CaY3 [P63/mmc] / r2SCAN-L (remark: doubtful: it includes the strain energy of another functional's geometry) / heat of formation: 0.11 eV per atom
tetragonal Rh4Zn3Sb [I4/mmm] / HSE06 (remark: doubtful: it includes the strain energy of another functional's geometry) / heat of formation: -0.68 eV per atom
orthorhombic La2Au4Zn2AlGa [C222] / HSE06 / heat of formation: -0.66 eV per atom
rhombohedral KRb3CdP2 [R3m] / PBEsol / heat of formation: -0.31 eV per atom
MoPd2 [Cmcm] / HSE06 (remark: doubtful: it includes the strain energy of another functional's geometry) / heat of formation: -0.11 eV per atom
tetragonal NaGaO2 [I-42d] / HSE06 / heat of formation: -1.96 eV per atom
hexagonal ordered Hf0.75Zr0.25N [P6_3/mmc] / PBEsol / heat of formation: -1.99 eV per atom
tetragonal Ca2YAg [P4mm] / r2SCAN / heat of formation: -0.12 eV per atom
Ni5PdAgBi [Amm2] / PET-OMat-S (machine-learned potential) / heat of formation: 0.15 eV per atom
rhombohedral Pt3Ti2NiAl9 [R3] / WC (remark: doubtful: it includes the strain energy of another functional's geometry) / heat of formation: -0.54 eV per atom
hexagonal La3RhNi2Sn3 [P-62m] / r2SCAN / heat of formation: -0.74 eV per atom
Pb5SnS4Se2 [P-3m1] / SOGGA (remark: doubtful: it includes the strain energy of another functional's geometry) / heat of formation: -0.49 eV per atom
rhombohedral ZnSnF6 [R-3] / PET-MAD-S 1.6+D3(BJ) (machine-learned potential) / heat of formation: -2.72 eV per atom
BaSrCuSi2O7 [P21] / HSE06 / heat of formation: -2.71 eV per atom
PrNiGe2 [Cmcm] / PET-OMat-S (machine-learned potential) / heat of formation: -0.75 eV per atom
orthorhombic LaY4P5 [Immm] / HSE06 (remark: doubtful: it includes the strain energy of another functional's geometry) / heat of formation: -1.82 eV per atom
tetragonal Ti5Cu2Ni [I4/mmm] / r2SCAN / heat of formation: -0.04 eV per atom
trigonal CaInGaF6 [P312] / r2SCAN (remark: doubtful: it includes the strain energy of another functional's geometry) / heat of formation: -3.06 eV per atom
rhombohedral CaLa2ZrO6 [R-3] / HSE06 / heat of formation: -3.45 eV per atom
trigonal Hf2TiSiC4 [P3m1] / r2SCAN / heat of formation: -0.30 eV per atom
trigonal Sc3GeS2 [P-3m1] / r2SCAN+SOC / heat of formation: -1.75 eV per atom
RuIrPd [P3m1] / HSE06 (remark: doubtful: it includes the strain energy of another functional's geometry) / heat of formation: 0.02 eV per atom
trigonal KAgReBr6 [P312] / r2SCAN / heat of formation: -0.90 eV per atom
Co5Pd [P4/mmm] / MS-B86bl (remark: doubtful: it includes the strain energy of another functional's geometry) / heat of formation: 0.00 eV per atom